* coherent interface of C54 TiSi2(001) with Al-terminated α-Al2O3(0001), 0.1° twist, 1:1 matching of 2D unit cells, 0.4% and -0.2% strain on the Al₂O₃ side, axes a, b, c in order of increasing length: PBEsol (remark: the same calculation in r2SCAN missed its lab check; an idealized interface; a lower structure may exist; the interface was relaxed in a higher electronic state; its electronic or magnetic state is unsure) work of adhesion of the interface 1.10 J m-2, work of separation with each face keeping its interfacial atoms 1.66 J m-2